When MnNi₂Ge₃ (space group Cmmm, #65) is calculated with r2SCAN meta-GGA, the ρ × λ (worst axis) is 32.1 ×10⁻¹⁶ Ω m².